wolframite-type zinc molybdate, Rh_{Mo}, 1 in 4 by SCAN+rVV10 (remark: doubtful: it includes the strain energy of another functional's geometry) -> substitution energy 6.96 eV
RbKS in Pnma, (010) surface, 9.9 Å film by N12-SX -> calculated VBM–CBM gap 2.41 eV